Calculated properties

Calculations on Au<sub>3</sub>Mg<sub>2</sub>Cu<sub>2</sub> (space group I4mm) with PBEsol (remark: doubtful: the cell and its end members may not have kept one structure) yield a mixing enthalpy with respect to I4/mmm Au<sub>3</sub>Mg<sub>4</sub> and I4/mmm Au<sub>3</sub>Cu<sub>4</sub> of -27.62 meV/atom.
Calculations on Au6Mg5Cu3 (space group Amm2) with PBEsol (remark: doubtful: the cell and its end members may not have kept one structure) yield a mixing enthalpy with respect to I4/mmm Au<sub>3</sub>Mg<sub>4</sub> and I4/mmm Au<sub>3</sub>Cu<sub>4</sub> of -6.531 meV/atom.